Calculated properties

TASK gives a substitutional silver impurity at the hafnium site in cotunnite hafnium oxide (12.5% Ag doping) a net spin moment of the cell of 0.992 μB and a largest spin moment on one atom of 0.249 μB. PBEsol+DMFT gives a two-dimensional (2D) nanosheet of VTe4 in P4/nbm, #125 (2L) a largest lasting moment of a d shell in the paramagnet of 1.585 μB and a largest instantaneous moment of a d shell of 2.273 μB. r2SCAN-L gives a neutral La interstitial in MgLa9Sn2 in P4/mmm (24-atom cell, from the pure elements) (remark: doubtful: it includes the strain energy of another functional's geometry) a formation energy of 1.8 eV. r²SCAN gives LuYLi2F8 in I-4, #82 a mean electron effective mass of 0.59 m_e. r²SCAN predicts that Sc substituting for Y in Y2PTe in P63/mmc (1 in 16) has a density of states within about 0.4 eV of the Fermi level of 0.377 states/eV per atom. LDA gives a neutral ruthenium vacancy defect (site 1 of 2) in Ru2WNbO8 in Pmmm, #47 (36-site supercell) a density of states within about 0.4 eV of the Fermi level of 0.571 states/eV per atom. MACE-MPA-0+D3(BJ) (machine-learned potential) predicts that a neutral interstitial hydrogen atom in β-platinum dioxide in Pnnm, #58 (O-rich environment, 24 atoms per supercell) (remark: doubtful) has a formation energy of -1.2 eV. rMS-RPBEl predicts that ruthenium monoboride(110) surface in I4_1md, #109 (9.0 Å thick film) has a work function of 4.0 eV. r2SCAN+SOC gives the (110) surface of NbCuAl in I4mm (4.1 Å film) a density of states within about 0.2 eV of the Fermi level of 0.760 states/eV per atom. HSE06 gives TiBaAs2O8 in P-3, #147 a median energy of the optical transitions of 10.26 eV. PET-OMAD-S (machine-learned potential) gives RuHf2Si2(010) surface in C2/m, #12 (8.0 Å thick film) a surface energy of 2.4 J/m2. GGA-PBEsol gives UPdSn in P63/mmc a volume of 20 Å³/atom.